With r2SCAN+rVV10, we obtain for a surface Ru atom (bonded to 6 Al and 4 Ru, and to S of the adsorbate; 0.1 Å above the adsorbate-free surface's top heavy atom; one of 2 alike) beside reacted COS (split into CO (on Ru) and S (on Al and Ru)) on bare RuAl(110) surface (adsorbate coverage of 1.00 per nm²) (remark: other products may be lower) a shortest bond length Ru-Al of 2.53 Å, a longest bond length Ru-Al of 2.70 Å, a shortest bond length Ru-Ru of 2.88 Å, a longest bond length Ru-Ru of 3.06 Å and a bond length Ru-S (to the adsorbate) of 2.26 Å.